A neutral sulfur monovacancy (V_S) (site 1 of 7) in ZrSn3S7Se (space group P1) (24-atom cell, from the pure elements) was studied in rVV10, where its formation enthalpy equals 1.41 eV. Within r²SCAN, a phosphorus-on-selenium substitution (P_Se) (site 1 of 2) in cadmium selenide (space group Pmmn) (1 in 12) is found to have a theoretical widest band gap in the vicinity of the Fermi level of 1.009 eV and a theoretical HOMO-LUMO energy gap ΔEHL of 0.000 eV. Experiment gives undoped CdSe (phase not stated) a band gap of 1.7 eV (bulk macrocrystals).